First-principles data

PBEsol against the same mixture relaxed again predicts that RuNb2B2 [P4/mnc] (compare: mixture) has a ΔE vs. competing-phase mixture (PBEsol) of 31 meV atom⁻¹. PBEsol against the same mixture relaxed again predicts that Cu2SrO2 [I4_1/amd] (compare: mixture) has a ΔE vs. competing-phase mixture (PBEsol) of 25 meV atom⁻¹.